Relaxed structures from a DFT study of cleavage through a sheet of Au on Co sites in the (0001) plane of Co (P63/mmc); 4.78 Au per nm² or 1 per 4 primitive cells of the plane, neutral cell, cut between atomic planes 1.98 Å apart

They can include metastable forms, forms that only their symmetry keeps from distorting, and reference structures, such as a clean host or a free molecule. Many lattices were held, and may come from another functional. Learned potentials proposed many of the starting structures, and made any amorphous part.

A slab (1 Au and 31 Co atoms, net moment 50.2 μB), relaxed in PBEsol with the first 8 atoms held:
32
Lattice="4.9146 0 0 2.4573 4.2562 0 0 0 26.4" pbc="T T F"
Co 1.228 0.71 12.203
Co 3.685 0.71 12.203
Co 2.456 2.838 12.203
Co 4.914 2.838 12.203
Co 2.456 1.419 14.188
Co 4.914 1.419 14.188
Co 3.685 3.547 14.188
Co 6.142 3.547 14.188
Co 2.456 1.419 6.293
Co 4.914 1.419 6.293
Co 3.685 3.547 6.294
Co 6.142 3.547 6.293
Co 1.228 0.71 8.22
Co 3.685 0.71 8.224
Co 2.456 2.838 8.22
Co 4.914 2.838 8.22
Co 2.457 1.419 10.233
Co 4.913 1.419 10.233
Co 3.685 3.547 10.234
Co 6.142 3.548 10.233
Co 3.685 0.71 16.145
Co 1.228 0.717 16.175
Co 2.45 2.834 16.175
Co 4.92 2.834 16.175
Co 2.465 1.414 18.15
Co 4.905 1.414 18.15
Co 3.685 3.547 18.134
Co 6.142 3.557 18.15
Co 1.228 0.713 20.078
Co 2.453 2.836 20.078
Co 4.917 2.836 20.078
Au 3.685 0.71 20.527

A periodic cell of the crystal with a sheet of the guest (AuCo31, net moment 49.7 μB), relaxed in PBEsol with its height free:
{"group": "P-6m2", "cell": {"a": 4.915, "c": 16.064}, "sites": [["Au", "1d", "1/3", "2/3", 0.5], ["Co", "1c", "1/3", "2/3", 0], ["Co", "2h", "1/3", "2/3", 0.2468], ["Co", "2i", "2/3", "1/3", 0.123], ["Co", "2i", "2/3", "1/3", 0.3732], ["Co", "3j", 0.3337, 0.1669, 0], ["Co", "3k", 0.3305, 0.1653, 0.5], ["Co", "6n", 0.164, 0.328, 0.3692], ["Co", "6n", 0.1665, 0.3331, 0.1235], ["Co", "6n", 0.3341, 0.1671, 0.2477]]}
